Computed values

PBE run on ordered TiSi0.5Ge0.5(0 1 0) surface in C2/m, 7.3 Å thick film finished: DOS near EF (about ±0.2 eV) = 0.792 states/eV per atom
rev-vdW-DF2 run on Ta3CN2 in Amm2, (010) surface, 13.7 Å film finished: DOS near EF (about ±0.2 eV) = 0.361 states/eV per atom
LDA (VWN) run on fcc copper(1 1 1) surface, 12.4 Å thick film finished: DOS near EF (about ±0.2 eV) = 0.311 states/eV per atom
PBE run on B2 ruthenium aluminide(1 1 0) surface in Pm-3m, 8.4 Å thick film finished: DOS near EF (about ±0.2 eV) = 0.858 states/eV per atom
PBEsol run on AuCuSn8(0 1 0) surface in C222, 11.6 Å thick film (remark: doubtful) finished: DOS near EF (about ±0.2 eV) = 0.498 states/eV per atom
LDA run on fcc aluminum(1 1 1) surface, 20.9 Å thick film finished: DOS near EF (about ±0.2 eV) = 0.364 states/eV per atom
LDA run on MoSi2-type Ti2Zn(0 0 1) surface, 5.4 Å thick film finished: DOS near EF (about ±0.2 eV) = 2.564 states/eV per atom
PBEsol run on CoPd(11-20) surface in P-6m2, 5.3 Å thick film finished: DOS near EF (about ±0.2 eV) = 1.366 states/eV per atom, spin polarization near EF = -77.66 %, largest on-site spin moment = 2.016 Bohr magnetons
PBE+rVV10L run on Co2P in Pnma, (001) surface, 6.5 Å film finished: DOS near EF (about ±0.2 eV) = 1.347 states/eV per atom
r²SCAN+rVV10 run on MoNbS4 in C2/m, freestanding sheet, 2 ML finished: DOS near EF (about ±0.2 eV) = 0.411 states/eV per atom
LDA run on AlCu in P-6m2, (11-20) surface, 8.3 Å film finished: DOS near EF (about ±0.2 eV) = 0.361 states/eV per atom
r2SCAN run on IrO2 in Pa-3, (001) surface, 4.9 Å film finished: DOS near EF (about ±0.2 eV) = 0.774 states/eV per atom